Within hybrid DFT (HSE06), S substituting for O (site 8 of 9) in Ba2Ru7O18 (space group P-1) (1 in 18) (remark: doubtful) is found to have a net spin moment of the cell of 2 μB and a largest spin moment on one atom of 1.992 μB.